{"formula": "single Mn adatom on monolayer h-BN under 1.5% of biaxial tension", "xc": "r²SCAN+rVV10", "nearest-neighbor B distance at the lowest-energy site [Å]": 3.71, "Δz from the clean surface's topmost atom, at the most stable binding site [Å]": 3.45, "QTAIM (Bader) charge at the minimum-energy site [e]": 0.05, "size of the adatom's Hirshfeld spin moment at its lowest-energy binding site [μB]": 5.02}